a-InGaZnO4 obtained at a quenching rate of 270 K ps⁻¹, O atom (bonded to 2 In, 1 Ga and 1 Zn; to 1 In, 1 Ga and 1 Zn without the defect; 3.95 Å from the defect) at interstitial H (charge +1; as a hydroxyl; nearest metals Zn at 2.4 Å, Zn at 2.6 Å, In at 2.7 Å, Ga at 3.0 Å and In at 3.0 Å) by r2SCAN (remark: not checked against measurements; a learned potential made the glass; includes a lasting rearrangement of the glass; without the cell's charged background, about 0.2 eV higher per unit of positive charge; with the core hole its sign may differ) → initial-state O 1s binding energy relative to the average for oxygen in the defect-free film -0.30 eV, change in the atom's initial-state O 1s binding energy on introducing the defect -0.04 eV